Simulation summary

r²SCAN+rVV10 run on Ca2LaBi5 (I4/mmm) finished: band center ε_6p − E_F of occupied Bi states = -2.38 eV
DFT (r2SCAN) run on Ti4Co2In5 (P2/m) finished: bulk modulus K = 103 GPa
r²SCAN+rVV10 run on C16H21BrO (P2_1) finished: Br 4p orbital occupancy per atom = 5.0, bromine 4p band centre (filled states only, valence band top at zero) = -2.85 eV
DFT (r2SCAN) run on LaRu2RhGa4 (R-3m) finished: volume-specific absorption cross-section σ_abs/V of a small sphere in H₂O (400–700 nm) = 16 μm²/μm³, volume-specific absorption cross-section σ_abs/V of a small sphere in H₂O (700–1350 nm) = 6.3 μm²/μm³
DFT (r2SCAN) run on La3AlC (Pm-3m) finished: L* (CIELAB colour) = 77, colour parameter a* = 4, CIELAB b* = 4, chroma in the CIE L*a*b* colour space = 6
DFT (r2SCAN) run on Sc2MgCSb (P4/mmm) finished: plasma energy = 3.46 eV, rms Fermi velocity ⟨v_F²⟩^(1/2) = 4.76 ×10⁵ m/s, λ × ρ_0 = 20.1 ×10⁻¹⁶ Ω m², lowest plasma frequency ω_p = 3.30 eV, maximum plasma energy ħω_p = 3.76 eV, resistivity scaling figure of merit ρλ for the best axis = 18.1 ×10⁻¹⁶ Ω m²
DFT (r2SCAN) run on Ca2Ag4InSn3 (P-4m2) finished: ε_2^inter(0.5 eV) = 66, ε_2^inter(0.75 eV) = 40, ε_2^inter(1 eV) = 26, ε_2^inter(1.25 eV) = 15, ε_2^inter(1.5 eV) = 17, ε_2^inter(2 eV) = 9.2
r²SCAN+rVV10 run on Ba5SrBi4 (C2/m) finished: main component V_zz of the EFG tensor at Sr = 6.56 ×10²¹ V/m², quadrupole asymmetry parameter for strontium = 0.58, magnitude of the Sr quadrupole coupling constant = 48.4 MHz, highest ν_NQR(Sr) = 7.84 MHz
DFT (r2SCAN) run on ZnGa5Al2 (P-1) finished: formation energy from the elements = 0.12 eV per atom
DFT (r2SCAN) run on NiRh3Ga4 (Fmmm) finished: Ga 4p orbital occupancy per atom = 2.1, band center ε_4p − E_F of occupied Ga states = -4.81 eV
DFT (r2SCAN) run on PdGaTeO6 (C2/c) finished: effective mass of holes at 14° to the ab-plane normal = 1.3 mₑ, hole mass along the b-axis = 1.9 mₑ, hole mass 14° off the a-axis = 2.1 mₑ
DFT (r2SCAN) run on Pd3Cu7 (C2/m) finished: stiffness coefficient c11 = 263 GPa, stiffness coefficient c12 = 143 GPa, stiffness coefficient c13 = 104 GPa, stiffness coefficient c22 = 216 GPa, stiffness coefficient c23 = 151 GPa, stiffness coefficient c33 = 255 GPa
r²SCAN+rVV10 run on CoCrSe2 (Pmm2) finished: average volume per atom = 20.6 Å^3/atom
DFT (r2SCAN) run on face-centered cubic gadolinium finished: bulk modulus K = 34 GPa [observed: Gd (P63/mmc): bulk modulus 38.3 GPa (measurement temperature between 1 and 300 K)]
r²SCAN+U run on Sr4Fe3InO12 (Im-3m) finished: mean Sr Bader volume = 15.6 Å3, mean Fe Bader volume = 6.6 Å3, mean In Bader volume = 10.1 Å3, mean O Bader volume = 12.2 Å3
DFT (r2SCAN) run on Zr3CS3 (P2_1/m) finished: bulk modulus K = 92 GPa